formula  symmetry  case  method  remark  result
RbK2LaCl6  R3  -  MACE-MPA-0 (machine-learned potential)  without LO-TO splitting  highest-frequency Γ mode without LO–TO splitting 229 cm-1
HfSn2  Cmcm  -  PBEsol  -  enthalpy of formation -0.31 eV atom⁻¹
BiAuOSe  Cmme  lattice parameters set to YAuOSe values  PBEsol  -  density of states within about 0.2 eV of the Fermi energy 0.034 states/eV per atom
Ba2ZnTe2F2  P-4m2  -  r2SCAN  -  average volume per atom 26.8 Å³ per atom